Simulation summary

| compound | symmetry | functional | remark | result |
|---|---|---|---|---|
| Li$_{2}$CuW$_{2}$O$_{8}$ | No. 2 | DFT-r2SCAN | - | oxidation limit against Li 3.89 V; reduction limit against Li 3.03 V; capacity for Li of the first step of oxidation 94 mAh/g; capacity for Li of the first step of reduction 94 mAh/g |
| NaLi4NbO5 | P-1 | DFT-r2SCAN | the crystal is unstable | oxidation limit against Li 2.65 V; reduction limit against Li 0.63 V; width of the voltage window against Li 2.03 V |